Computed values

Task: estimate the r2SCAN+rVV10 result for the etch step (*Ge)GeCl3 + HCl(g) → *GeH + GeCl4(g) (HCl breaking the last Ge-Ge back bond; once the site has reacted with 2 HCl) on Ge(100)-(2×1), with one Cl on each dimer atom (1.28 nm² cell) (remark: includes the strain of a crowded layer).
Answer: new germanium–hydrogen bond length in the product 1.53 Å